| formula | symmetry | system | method | remark | result |
|---|---|---|---|---|---|
| monoclinic Zn₃O₂Te | No. 4 | - | r²SCAN+rVV10 | - | total magnetic moment per atom 0.00 μ_B/atom |
| Fe2TiAl | Fm-3m | - | r2SCAN meta-GGA | - | modulus of rigidity (G) 113 GPa; Young's modulus 283 GPa |
| monoclinic Ni₄Al₆O₁₅(BO₃) | No. 6 | - | r2SCAN meta-GGA | - | atomic volume 9.3 A^3/atom |
| orthorhombic Zr₂SiN₄ | No. 51 | - | r2SCAN meta-GGA | - | atomic volume 11.9 A^3/atom |
| tetragonal Li₂Sr₂O₃ | No. 139 | - | r2SCAN meta-GGA | - | modulus of rigidity (G) 49 GPa; Young's modulus 119 GPa |
| orthorhombic Ca₄MgO₅ | No. 31 | no spin | r²SCAN+U | - | E_f -3.20 eV/atom |
| monoclinic Mg₃NbO₅ | No. 12 | - | r2SCAN meta-GGA | - | E_f -2.89 eV/atom |
| trigonal Nb₃Fe₈Zn | No. 156 | - | r2SCAN meta-GGA | - | modulus of rigidity (G) 84 GPa; Young's modulus 214 GPa |
| hexagonal TaMnFe₃Ge | No. 186 | - | r²SCAN+rVV10 | - | E_f -0.21 eV/atom |
| rhombohedral CoNi₂Cu₂ | No. 166 | double counting: fixed, bands: pbesol, kelvin: 300 | PBEsol+DMFT at 300 K with a fixed double counting | - | percentage of magnetic-ion-derived states at the poorer edge of the DMFT gap Eg, reported as 0 if Eg is zero or set by a wide band 0.00 % |
| HfMoCl8 | P2 | - | r²SCAN+U+rVV10 | - | total magnetic moment per atom 0.00 μ_B/atom |
| AgTiVO5 | Pnma | - | r2SCAN meta-GGA | - | atomic volume 12.2 A^3/atom |
| cubic Lu(BH₄)₃ | No. 226 | - | r2SCAN meta-GGA | - | E_f -0.32 eV/atom |
| TbMgPb | I4/mmm | - | r2SCAN meta-GGA | 4f moments left out | total magnetic moment per atom 0.00 μ_B/atom |
| tetragonal Cs₁₀Sn₄Te₃ | No. 121 | - | r²SCAN+rVV10 | - | modulus of rigidity (G) 4 GPa; Young's modulus 11 GPa |
| orthorhombic V₂Pd₃ | No. 71 | - | PBEsol+DMFT at 600 K with a fixed double counting, paramagnetic | - | Eg (DMFT, paramagnetic) 0.0 eV; m*/m_DFT from DMFT 1.82; linear specific-heat coefficient γ (DMFT, per f.u.) 25.5 mJ/(mol K²); largest equal-time local moment ⟨m_z²⟩^(1/2) from dynamical mean-field theory (DMFT) 2.21 μ_B; max. long-lived local moment mz (DMFT, PM phase) 1.01 μ_B |
| D8m pentamolybdenum trisilicide(112) surface | - | - | r2SCAN meta-GGA | - | surface energy γ 2.55 J m⁻² |
| monoclinic K₂CdO(O₂) | No. 9 | - | HSE06 hybrid DFT | - | theoretical bandgap energy 2.97 eV |
| monoclinic In₂W₂O₇ | No. 15 | - | HSE06 hybrid DFT | - | total magnetic moment per atom 0.00 μ_B/atom |
| PdAu | I41/amd | (112) surface | r2SCAN meta-GGA | - | surface energy γ 1.25 J m⁻² |
| orthorhombic Ba₂MgTe₃ | No. 62 | - | r2SCAN meta-GGA | - | atomic volume 38.1 A^3/atom |
| monoclinic Sr₂Cu₂IrO₅ | No. 15 | - | r2SCAN meta-GGA | - | calculated density 7.39 g/cc; energy relative to the most stable decomposition products 64 meV/atom; atomization energy per atom 4.92 eV/atom; N(EF) 0.12 per eV per atom |
| hexagonal CoNiPd₆Si₄ | No. 189 | double counting: fixed, bands: pbesol, kelvin: 600 | PBEsol+DMFT at 600 K with a fixed double counting | - | percentage of magnetic-ion-derived states at the poorer edge of the DMFT gap Eg, reported as 0 if Eg is zero or set by a wide band 0.00 % |
| orthorhombic Mo₇Si₃ | No. 69 | - | r2SCAN meta-GGA | - | total magnetic moment per atom 0.00 μ_B/atom |
| rhombohedral CsAuCd₂(0001) surface | No. 160 | - | r2SCAN meta-GGA | - | surface energy γ 0.26 J m⁻² |
| NaRu3P4 | P-6m2 | no spin | r²SCAN+rVV10 | - | E_f -0.26 eV/atom |
| trigonal BaMnFe₃ScO₈ | No. 143 | - | r²SCAN+U | - | maximum local magnetic moment 3.83 μ_B; saturation magnetisation μ_0M_s 0.00 T; E(lowest non-FM order) − E(FM) -258 meV per magnetic atom |
| rhombohedral CaGa₂As₂ | No. 166 | - | r²SCAN+rVV10 | - | bulk modulus B 64 GPa |
| HgReO3 | I4mm | - | r²SCAN+rVV10 | - | total magnetic moment per atom 0.00 μ_B/atom |
| monoclinic Ni₂SiO₅ | No. 12 | - | r²SCAN+U | - | E_f -1.77 eV/atom |
| triclinic SbICl₂ | No. 2 | - | r²SCAN+rVV10 | - | atomic volume 34.8 A^3/atom |
| Zr2CuSi | P42/nmc | - | r2SCAN meta-GGA | - | calculated density 6.36 g/cc; energy relative to the most stable decomposition products 40 meV/atom; atomization energy per atom 5.60 eV/atom; N(EF) 0.65 per eV per atom |